{"formula": "Bi2LiK2Cs3", "sg": "R-3m, #166", "xc": "DFT-PBEsol", "remark": "doubtful", "static dielectric constant": 16}
{"formula": "PdSrP", "sg": "P213, #198", "xc": "r2SCAN+SOC", "remark": "doubtful: it includes the strain energy of another functional's geometry", "E_f [eV atom⁻¹]": -1.1}